Sr2CoPN (space group P21/m) | r2SCAN | formation energy from the elements -0.9 eV atom⁻¹
Tm2Au2Sn (space group P42/mnm) | r2SCAN | formation energy from the elements -0.9 eV atom⁻¹
Sc3HfZn2 (space group P4/mmm) | r2SCAN | formation energy from the elements -0.2 eV atom⁻¹
Li4Co3Fe(PO4)4 (space group Pm) | r2SCAN+U | formation energy from the elements -2.3 eV atom⁻¹
CaCrF5 (space group C2/c) | r2SCAN+U | formation energy from the elements -3.6 eV atom⁻¹
Sc5Sb (space group P-62m) | r2SCAN | formation energy from the elements -0.3 eV atom⁻¹
NdNi12B6 (space group Cmc21) | r2SCAN | formation energy from the elements -0.4 eV atom⁻¹
CsKPtF6 (space group P-31c) | r2SCAN | formation energy from the elements -2.3 eV atom⁻¹
Ta5W2 (space group R-3m) | r2SCAN | formation energy from the elements -0.1 eV atom⁻¹
Li5Mn5O12 (space group C2/m) | r2SCAN+U | formation energy from the elements -2.0 eV atom⁻¹
Ta2Fe3Co (space group P63/mmc) | r2SCAN | formation energy from the elements -0.1 eV atom⁻¹
FeIn3 (space group P42/mnm) | r2SCAN | formation energy from the elements 0.1 eV atom⁻¹
La3Ir2Sn4 (space group C2/m) | r2SCAN | formation energy from the elements -0.8 eV atom⁻¹
AcHTe (space group P-6m2) | r2SCAN+rVV10 | formation energy from the elements -1.5 eV atom⁻¹
Mg2Pt3Zn4 (space group C2/m) | r2SCAN | formation energy from the elements -0.6 eV atom⁻¹
K3AgHf3S8 (space group R-3m) | r2SCAN | formation energy from the elements -1.6 eV atom⁻¹